HSE06 on r²SCAN geometries run on amorphous indium-gallium oxide (1:1 In:Ga), O atom (bonded to 3 In and 1 Ga; 3.00 Å from the defect) at interstitial H (charge -1; as a hydroxyl; nearest metals In at 2.4 Å, Ga at 2.6 Å, In at 2.8 Å, Ga at 3.1 Å and Ga at 3.3 Å) (remark: such values missed their lab check; a learned potential made the glass; metals trap two of the electrons, and in HSE06 such forms are almost never as stable as charge +1) finished: quadrupole coupling C_Q of ¹⁷O = -2.47 MHz
r²SCAN with semicore states run on amorphous In-Ga-Zn-O (In:Ga:Zn = 1:4:1), O atom (bonded to 3 Ga at 1.82 to 1.98 Å), no defects, quench #3 (remark: such values missed their lab check; a learned potential made the glass) finished: quadrupole coupling C_Q of ¹⁷O = 5.01 MHz
LAK on r²SCAN geometries run on amorphous indium-gallium oxide (1:2 In:Ga), O atom (bonded to 4 In; 3.77 Å from the defect) at interstitial H (charge +1; as a hydroxyl; nearest metals Ga at 2.4 Å, In at 2.8 Å, Ga at 2.8 Å, In at 3.0 Å and Ga at 3.1 Å) (remark: such values missed their lab check; a learned potential made the glass) finished: quadrupole coupling C_Q of ¹⁷O = 4.09 MHz
HSE06 on r²SCAN geometries run on amorphous Ga-Zn oxide (Ga:Zn = 1:2), O atom (bonded to 2 Ga and 1 Zn; 2.42 Å from the defect) at an O vacancy holding two H (charge +2; as one H on metal and a hydroxyl; the missing O was bonded to 1 Ga and 3 Zn; nearest metals Ga at 1.7 Å, Zn at 2.1 Å, Zn at 2.3 Å, Zn at 2.9 Å and Ga at 3.4 Å) (remark: such values missed their lab check; a learned potential made the glass) finished: quadrupole coupling C_Q of ¹⁷O = 5.67 MHz
LAK on r²SCAN geometries run on amorphous indium-gallium oxide (2:1 In:Ga), O atom (bonded to 2 In and 1 Ga at 1.82 to 2.17 Å), no defects, quench #3 (remark: such values missed their lab check; a learned potential made the glass) finished: quadrupole coupling C_Q of ¹⁷O = 4.11 MHz
HSE06 on r²SCAN geometries run on amorphous In-Ga-Zn-O (In:Ga:Zn = 1:3:6), O atom (bonded to 2 Ga and 1 Zn; 3.76 Å from the defect) at interstitial H (charge -1; as a hydroxyl; nearest metals Zn at 2.4 Å, Ga at 2.4 Å, Zn at 2.5 Å, Zn at 2.6 Å and Ga at 2.6 Å) (remark: such values missed their lab check; a learned potential made the glass; metals trap two of the electrons, and in HSE06 such forms are almost never as stable as charge +1; includes a lasting rearrangement of the glass) finished: quadrupole coupling C_Q of ¹⁷O = 6.26 MHz
DFT-r2SCAN run on amorphous indium-zinc oxide (2:1 In:Zn), O atom (bonded to 3 In; 2.93 Å from the defect) at an O vacancy (charge 0; the missing O was bonded to 3 In; nearest metals In at 1.6 Å, In at 2.0 Å, In at 2.4 Å, Zn at 3.1 Å and In at 3.5 Å) (remark: such values missed their lab check; a learned potential made the glass) finished: quadrupole coupling C_Q of ¹⁷O = -2.93 MHz, field-gradient asymmetry η = 0.26
DFT-r2SCAN run on amorphous In-Ga-Zn-O (In:Ga:Zn = 4:1:1), O atom (bonded to 2 In and 1 Zn; 3.69 Å from the defect) at interstitial H (charge -1; as a hydroxyl; nearest metals In at 2.5 Å, In at 2.7 Å, In at 2.8 Å, In at 3.2 Å and In at 3.3 Å) (remark: such values missed their lab check; a learned potential made the glass; metals trap two of the electrons, and in HSE06 such forms are almost never as stable as charge +1; includes a lasting rearrangement of the glass; the sign means little, as η is near 1) finished: quadrupole coupling C_Q of ¹⁷O = -4.81 MHz, field-gradient asymmetry η = 0.95